Computed values

Task: estimate the r2SCAN result for Sc7Au2S2 (space group Imm2).
Answer: scandium 3d density of states at the Fermi energy per eV per scandium atom 0.77, gold 5d density of states at the Fermi energy per eV per gold atom 0.070 and sulfur 3p density of states at the Fermi energy per eV per sulfur atom 0.032

Q: What does r2SCAN+rVV10 give for Bi$_2$Au$_6$Ba (space group #71)?
A: The barium 5d density of states at the Fermi energy per eV per barium atom is 0.37, the gold 5d density of states at the Fermi energy per eV per gold atom is 0.075, the bismuth 6s density of states at the Fermi energy per eV per bismuth atom is 0.014 and the bismuth 6p density of states at the Fermi energy per eV per bismuth atom is 0.70.

Q: What does r2SCAN give for Zr$_3$As (space group #86)?
A: The zirconium 4d density of states at the Fermi energy per eV per zirconium atom is 0.78, the arsenic 4s density of states at the Fermi energy per eV per arsenic atom is 0.008 and the arsenic 4p density of states at the Fermi energy per eV per arsenic atom is 0.084.

Task: estimate the r2SCAN result for In$_2$Rh$_4$MgY (space group #123).
Answer: yttrium 4d density of states at the Fermi energy per eV per yttrium atom 0.19, rhodium 4d density of states at the Fermi energy per eV per rhodium atom 0.24, indium 5s density of states at the Fermi energy per eV per indium atom 0.034 and indium 5p density of states at the Fermi energy per eV per indium atom 0.20